Computed values

Task: estimate the r²SCAN+rVV10 result for Ta<sub>2</sub>ReP (I-42m).
Answer: D<sub>calc</sub> 15.80 g/cm³, cohesive energy 7.59 eV/atom and density of states at the Fermi energy 0.522 per eV per atom

Q: What does r2SCAN give for Sn<sub>6</sub>As<sub>4</sub>OS (20-1) (Pm)?
A: The E<sub>surf</sub> is 0.3 J/m^2.

Task: estimate the the study of a defect (r²SCAN, against HSE06's band edges, with one trapped carrier's self-interaction removed) result for antimony substituting for tellurium in ordered Mg<sub>0.5</sub>Zn<sub>0.5</sub>Te (Pna2<sub>1</sub>).
Answer: defect formation energy E<sub>f</sub> (E<sub>F</sub> at midgap, most favorable chemical potentials) 0.58 eV

Q: What does HSE06 give for CsCu2PaS4 (C2/m)?
A: The atomic volume is 26 Å³ per atom.